According to r2SCAN-L, the HfSnSe2Te2(100) surface [C2/m] (12.4 Å thick film) has a surface energy γ of 0.03 J/m^2.

At the HSE12s level, the Fe_{Ni} defect in CoNi2Cu3Al6 [Cmmm] (substituted fraction x = 1/4) (remark: doubtful) shows a M_tot per cell of 4.663 μB and a highest spin magnetic moment among all atomic sites of 2.198 μB.

At the DFT (PBEsol) level, Al substituting for Cu in Ba2CuO3 [Immm] (1 in 5) shows a substitution energy E_sub of -3.64 eV.

At the DFT (r2SCAN) level, CoRhF6 [R-3] shows a highest spin magnetic moment among all atomic sites of 2.990 μB.

According to DFT (r2SCAN), the HfIr2In(100) surface [I4/mmm] (8.6 Å thick film) has a mean NN distance of 2.723 angstrom, a height difference between the highest and lowest nuclei in the film of 7.354 angstrom and a minimum interatomic distance of 2.627 angstrom.

At the HSEsol level, Fe5CoNi2 [P1] (close pair) shows a DOS within ~0.4 eV of E_F of 0.325 states/eV per atom, a near-E_F spin polarization of -34.92 %, a M_tot per cell of 36.66 μB and a highest spin magnetic moment among all atomic sites of 3.143 μB.

According to DFT (r2SCAN), the Pt_{Cu} defect (site 1 of 3) in AuCu6Sn5 [P-6m2] (substituted fraction x = 1/18) has a length of lattice vector a of 4.086 angstrom, a c-axis lattice parameter of 15.22 angstrom, an average distance from the dopant site to its 8 nearest neighbors of 2.699 angstrom and a relative change in volume per atom of 0.700 %.

According to HISS, the Si_{Ga}^× defect (4-fold site) in La2Pt4Ga3Si [P-4m2] (cell size N_atoms = 30) has a DOS within ~0.4 eV of E_F of 0.420 states/eV per atom.

According to vdW-DF3-opt1, the (11-20) surface of MgLaAu2Zn2 [P-3m1] (4.5 Å film) has a DOS within ~0.2 eV of E_F of 0.752 states/eV per atom.

At the SCAN+rVV10 level, the Al_{Ir}^× defect in Ir2Al3 [P-3m1] (in the aluminum-rich limit, using a cell of 45 atoms) (remark: doubtful: it includes the strain energy of another functional's geometry) shows a formation energy E_f of -1.54 eV.

At the HSEsol level, BaIrPtGa2 [P4/nmm] shows a DOS within ~0.4 eV of E_F of 0.370 states/eV per atom.

At the DFT (LDA) level, the Ba2Zn(101) surface [I4/mcm] (5.5 Å thick film) shows a calculated energy band gap of 0.00 eV.